formula & space group & system & theory & remark & result \\
\hline
hydroxylated (0001) surface of α-Al2O3 with a bridging OH density of 15.3 nm⁻² & - & F atom (in F4HMoO; bonded to Mo) of the adsorbed product of the step O-MoF5* + H2O → O-MoF4(OH)* + HF (earlier: MoF6 binds at O-H and loses F as HF), adsorbed at a surface density of 0.73 × 10¹⁴ per cm² & HSE06 ΔSCF on r2SCAN+rVV10 geometries & not checked against measurements; the product may have lower forms; less sure, as electrons probably drifted into a level that the hole pulls down & F 1s binding energy minus that of F bonded to Mo in gaseous MoF6 -4.37 eV \\
adsorbate-free Mo (110) facet & - & F atom (in C4F4; bonded to C; one of 2 alike) of reacted hexafluorobutadiene (split into C4F4 (on Mo) and 2 × F (on Mo)), adsorbed at a surface density of 0.89 × 10¹⁴ per cm² & PBEsol ΔSCF on r2SCAN+rVV10 geometries & not checked against measurements; other products may be lower & ΔEB(F 1s) vs. C4F6(g) (F bound to C, 1.31 Å from its heavy neighbor) after adding the work function Φ of the adsorbate-free surface -3.94 eV \\
adsorbate-free Ru (0001) facet & - & F atom (bonded to C, and to Ru of the surface; F-C 1.48 Å, F-surface Ru 2.24 Å) of intact adsorbed hexafluorobutadiene, adsorbed at a surface density of 0.99 × 10¹⁴ per cm² & r2SCAN ΔSCF on r2SCAN+rVV10 geometries & not checked against measurements & ΔEB(F 1s) vs. C4F6(g) (F bound to C, 1.31 Å from its heavy neighbor) after adding the work function Φ of the adsorbate-free surface -4.53 eV; initial-state part of the F 1s shift (relative to F bonded to C in gaseous C4F6, 1.31 Å from its heavy neighbour, after adding the adsorbate-free surface's work function) -1.05 eV; final-state (screening) part of the F 1s shift (relative to F bonded to C in gaseous C4F6, 1.31 Å from its heavy neighbour, after adding the adsorbate-free surface's work function) -3.48 eV \\
HfZrO4 & Pc & F on O's site next to a vacancy of O, polar orthorhombic phase, Hf and Zr in alternate (001) planes, charge -3, on the O site with 2 Hf at 2.04 to 2.13 Å and 1 Zr at 2.17 Å and the O site with 2 Zr at 2.04 to 2.16 Å and 1 Hf at 2.13 Å, atom: F with 1 Hf at 2.14 Å, 2 Zr at 2.23 to 2.27 Å and 6 O at 2.51 to 2.77 Å, part of the defect & HSE06 ΔSCF on r2SCAN geometries & such values missed their lab check, which had only other elements & F 1s core-level binding energy shift relative to substitutional F on the O site in charge state +1 -1.05 eV \\
adsorbate-free Cu (111) facet & - & F atom (bonded to 3 Cu of the surface) of adsorbed atomic F, adsorbed at a surface density of 1.14 × 10¹⁴ per cm² & PBEsol ΔSCF on r2SCAN+rVV10 geometries & not checked against measurements & F 1s binding energy plus the adsorbate-free surface's work function minus the 1s binding energy of F bonded to H in gaseous HF -6.24 eV \\
β-Si3N4(0001) slab terminated by 6.0 NH2 and 6.0 NH per square nanometer of surface & - & F atom (in F5W; bonded to W; F-W 1.90 Å; one of 4 alike) of the adsorbed product of the step N-H* + WF6 → N-WF5* + HF, adsorbed at a surface density of 0.67 × 10¹⁴ per cm² & HSE06 ΔSCF on r2SCAN+rVV10 geometries & not checked against measurements; the product may have lower forms & F 1s binding energy minus that of F bonded to W in gaseous WF6 -5.10 eV \\
pristine p(2×2)-reconstructed Si(100) with buckled dimers & - & F atom (bonded to Si of the surface; F-surface Si 1.58 Å; one of 2 alike) of reacted NF3 (split into N (on Si) and 3 × F (on Si)), adsorbed at a surface density of 0.85 × 10¹⁴ per cm² & r2SCAN ΔSCF on r2SCAN+rVV10 geometries & not checked against measurements; other products may be lower & F 1s binding energy minus that of F bonded to N in gaseous NF3 -3.50 eV; initial-state contribution to the F 1s core-level shift relative to F bonded to N in gas-phase NF3 -1.78 eV; electronic relaxation part of the fluorine 1s XPS shift, referenced to F attached to N in NF3 vapour -1.72 eV \\
4H-SiC & P63mc & F_{i}–P_{C} complex, 4H polytype, charge 0, on the C site with 4 Si at 1.88 to 1.90 Å, atom: F with 3 Si at 1.88 to 2.01 Å, 1 P at 2.25 Å and 5 C at 2.28 to 2.34 Å, part of the defect & r2SCAN ΔSCF & such values missed their lab check, which had only other elements & F 1s core-level binding energy shift relative to substitutional F on the C site in charge state +1 -2.58 eV; initial-state F 1s binding-energy shift with respect to the F_C defect with charge +1 -2.52 eV; core-hole screening contribution to the F 1s binding-energy shift with respect to substitutional F_C with charge +1 -0.06 eV \\
hydroxylated monoclinic HfO2(-111), with 2.3 terminal OH and 2.3 bridging OH per nm² & - & F atom (bonded to Si; one of 2 alike) of intact adsorbed SiF4, coverage 0.76 per nm² & r2SCAN ΔSCF on r2SCAN+rVV10 geometries & not checked against measurements & F 1s binding energy minus that of F bonded to Si in gaseous SiF4 -4.04 eV; initial-state contribution to the F 1s core-level shift relative to F bonded to Si in gas-phase SiF4 -2.64 eV; electronic relaxation part of the fluorine 1s XPS shift, referenced to F attached to Si in SiF4 vapour -1.40 eV \\
monoclinic ZrO2 & P21/c & F on O's site next to a vacancy of O, charge -1, on the O site with 4 Zr at 2.15 to 2.27 Å and the O site with 3 Zr at 2.05 to 2.16 Å, atom: F with 3 Zr at 2.13 to 2.28 Å and 3 O at 2.54 to 2.71 Å, part of the defect & r2SCAN ΔSCF & such values missed their lab check, which had only other elements & F 1s core-level binding energy shift relative to substitutional F on the O site in charge state +1 -0.65 eV; initial-state F 1s binding-energy shift with respect to the F_O defect with charge +1 -0.51 eV; core-hole screening contribution to the F 1s binding-energy shift with respect to substitutional F_O with charge +1 -0.14 eV \\
adsorbate-free W (110) facet & - & F atom (bonded to C, and to W of the surface) of intact adsorbed hexafluoroacetylacetone (enol), adsorbed at a surface density of 0.88 × 10¹⁴ per cm² & PBEsol ΔSCF on r2SCAN+rVV10 geometries & not checked against measurements & core-level F 1s binding-energy shift (relative to F bonded to C in gaseous Hhfac, 1.34 Å from its heavy neighbour, after adding the adsorbate-free surface's work function) -2.31 eV \\
α-GaN & - & F_{i}–P_{N} complex, charge +3, atom: F with 3 Ga at 1.93 to 2.21 Å and 1 P at 2.44 Å, part of the defect & PBEsol ΔSCF on r2SCAN geometries & such values missed their lab check, which had only other elements & F 1s core-level binding energy shift relative to substitutional F on the N site in charge state +2 -0.47 eV \\
bare CoSi2(111), ending in a Si-Co-Si trilayer & - & F atom (bonded to Si of the surface; one of 2 alike) of reacted F2 (split into 2 × F (on Si)), coverage 0.91 per nm² & PBEsol ΔSCF on r2SCAN+rVV10 geometries & not checked against measurements; other products may be lower & ΔEB(F 1s) vs. F bonded to F in F2(g), Φ of the adsorbate-free surface added -6.80 eV \\
α-cristobalite SiO2(101) with 4.9 Q³ silanols/nm² & - & F atom (in F4P; bonded to P; F-P 1.60 Å; one of 2 alike) of reacted PF5 (split into F4HOP (with OH from the slab, with no bond to the surface) and F (on Si)), adsorbed at a surface density of 0.61 × 10¹⁴ per cm² & HSE06 ΔSCF on r2SCAN+rVV10 geometries & not checked against measurements; other products may be lower & F 1s CLS w.r.t. site-averaged P-bound F in PF5(g) -2.23 eV \\
adsorbate-free Ir (111) facet & - & F atom (bonded to Ti; one of 2 alike) of intact adsorbed TiF4, adsorbed at a surface density of 0.98 × 10¹⁴ per cm² & r2SCAN ΔSCF on r2SCAN+rVV10 geometries & not checked against measurements & F 1s binding energy plus the adsorbate-free surface's work function minus the 1s binding energy of F bonded to Ti in gaseous TiF4 -3.99 eV; F 1s XPS shift due to initial-state effects, relative to Ti-bound F in TiF4 vapor, after adding the work function of the surface without adsorbate -1.37 eV; F 1s final-state shift (screening part only) vs. Ti-bonded F in TiF4(g), after adding the adsorbate-free surface work function -2.62 eV \\
clean AlN(10-10) slab & - & F atom (bonded to Al of the surface; F-surface Al 1.68 Å) of reacted SF6 (split into F3S (on N) and 3 × F (on Al)), adsorbed at a surface density of 1.08 × 10¹⁴ per cm² & r2SCAN ΔSCF on r2SCAN+rVV10 geometries & not checked against measurements; other products may be lower & F 1s binding energy minus that of F bonded to S in gaseous SF6 -6.17 eV; initial-state contribution to the F 1s core-level shift relative to F bonded to S in gas-phase SF6 -4.63 eV; electronic relaxation part of the fluorine 1s XPS shift, referenced to F attached to S in SF6 vapour -1.54 eV \\